First-principles data

We ran r²SCAN on CaLa2Cu2ZnSb4 (I-42d) and found that its E_f is -0.84 eV atom⁻¹. We ran HSE on cassiterite (SnO2) and found that its E_f is -1.69 eV atom⁻¹. Experiment gives it a formation enthalpy of -581 kJ/mol (tetragonal, 293 K). We ran r²SCANh on LaYW2N6 (Pc) and found that its E_f is -1.17 eV atom⁻¹. We ran HSE on Lu5AlTeO12 (C2) and found that its E_f is -3.10 eV atom⁻¹. We ran r²SCAN on Sn2PSe (R-3m) and found that its E_f is -0.17 eV atom⁻¹. We ran HSE on AgIr2S4 (C2/m) and found that its E_f is -0.47 eV atom⁻¹. When Li5MgAg5Sb4 (Pm) is calculated with r²SCAN, the E_f is -0.37 eV atom⁻¹. We ran r²SCAN+rVV10 on FeInGa2 (P21/c) and found that its E_f is -0.01 eV atom⁻¹. When SrSnBi2 (I-42d) is calculated with r²SCAN+rVV10, the E_f is -0.32 eV atom⁻¹. When CdBeTe2 (I-42d) is calculated with r²SCAN+rVV10, the E_f is -0.47 eV atom⁻¹. When Zn2TaN3 (Cmc21) is calculated with HSE, the E_f is -0.58 eV atom⁻¹. When Zn4Si (R-3m) is calculated with r²SCAN, the E_f is 0.17 eV atom⁻¹. We ran r²SCAN+rVV10 on BPH4 (Pmmn) and found that its E_f is -0.17 eV atom⁻¹. We ran r²SCAN+rVV10 on Pb3Se2S (P63/mmc) and found that its E_f is -0.64 eV atom⁻¹. When La2Th3Sn3B (P63/mcm) is calculated with r²SCAN, the E_f is -0.69 eV atom⁻¹. We ran r²SCAN+rVV10 on Li2BeSnTe4 (I-4) and found that its E_f is -0.62 eV atom⁻¹. When Tl2Sn2S5 (C2/c) is calculated with r²SCAN+rVV10, the E_f is -0.51 eV atom⁻¹. We ran HSEsol on CdAu2SnS4 (C2/c) and found that its E_f is -0.35 eV atom⁻¹. We ran r²SCAN on PbTaO3F (P21/c) and found that its E_f is -2.67 eV atom⁻¹. We ran r²SCAN on Ti6PdAs (Pm-3) and found that its E_f is -0.47 eV atom⁻¹. When MgGa(CN2)2(OH) (P1) is calculated with r²SCANh, the E_f is -0.65 eV atom⁻¹. When Si2C3H6 (Fd-3m) is calculated with HSE, the E_f is -0.19 eV atom⁻¹. We ran r²SCAN+rVV10 on CaMgTe2 (R-3m) and found that its E_f is -1.44 eV atom⁻¹. When GaAl3N4 (R3m) is calculated with HSE, the E_f is -1.25 eV atom⁻¹. We ran r²SCAN on CaLaAgSe2S (Cmcm) and found that its E_f is -1.81 eV atom⁻¹. When LaSm2Th4N7 (R-3m) is calculated with r²SCAN, the E_f is -1.74 eV atom⁻¹. We ran r²SCAN on KGeNbO5 (Pna21) and found that its E_f is -2.42 eV atom⁻¹. We ran r²SCAN+rVV10 on Ba2SrMgTe2S3 (P21/m) and found that its E_f is -1.90 eV atom⁻¹. We ran r²SCAN on CuS (F-43m) and found that its E_f is -0.28 eV atom⁻¹. In the lab, CuS (P63/mmc) shows a formation enthalpy of -53.1 kJ/mol (298 K). We ran r²SCANh on YWN3 (Pna21) and found that its E_f is -1.17 eV atom⁻¹. We ran r²SCAN+rVV10 on KAu11Ga20 (P-3m1) and found that its E_f is -0.20 eV atom⁻¹. We ran r²SCAN on Zn2AlO2N (Cmc21) and found that its E_f is -1.69 eV atom⁻¹.